First-principles data

zinc-blende silicon carbide, C on the Si site paired with a B-on-Si substitution, 3C polytype, charge +1, Cs symmetry by r2SCAN (remark: the structure may be metastable in r2SCAN) → shortest C–C bond length at the defect 1.500 Å, average distance between the defect B atom and 3 neighboring C atoms 1.637 Å, total spin magnetic moment 0 μ_B
α-alumina [R-3c], C-on-O substitution paired with a C-on-O substitution, charge 0, C1 symmetry by r2SCAN → C-C bond distance at the defect site 1.439 Å, total spin magnetic moment 2 μ_B